{"formula": "methylated a-SiO2 slab modeling SiOCH, bearing 2.8 Si-CH3 groups and 1.4 OH groups per nm²", "case": "reaction C5H9O2* + H* → tBuCOOH at a full inhibitor layer of pivalic acid (bound by tBuCOOH + OH* → C5H9O2* + H2O; 0.7 per nm²), 1.45 nm² of surface per supercell", "xc": "r2SCAN+rVV10", "remark": "one patch of a glass that a learned potential made; the saddle may be that of another motion; the slab may have a lower form", "q_Bader of the reacting Si atom at the transition state [e]": 3.33, "q_Bader of the reacting H atom at the transition state [e]": 0.60}